Simulation summary

[HSEsol] AlIn₃O₆ [R3]: calculated energy gap = 3.0 eV
[PBEsol0] TiMg₂GeO₆ [R3], biaxially strained by -2.4% in the (10-10) plane: calculated energy gap = 5.6 eV
[DFT-PBEsol] FeNiAgPb [P4mm]: calculated energy gap = 0.0 eV
[HSE06@PBE] indium monosulfide, sheet: calculated energy gap = 2.4 eV
[DFT-PBEsol] NiMgKO₆I [P312], biaxially strained by +2.4% in the (0001) plane: calculated energy gap = 1.2 eV
[DFT (LDA)] TaNb3As2Sb2 [Pmm2]: calculated energy gap = 0.0 eV
[HSE06@PBE] hafnium oxide [P4₂/nmc], biaxially strained by -2% in the (001) plane: calculated energy gap = 6.4 eV; vs lab value: unstrained HfO2 (phase not stated): band gap 5.78 eV
[DFT-PBEsol] yttrium tantalate [P-4m2], at 4 GPa: calculated energy gap = 2.4 eV; vs lab value: YTaO4 (phase not stated) at ambient pressure: optical gap 5.0 eV (luminescence excitation spectrum)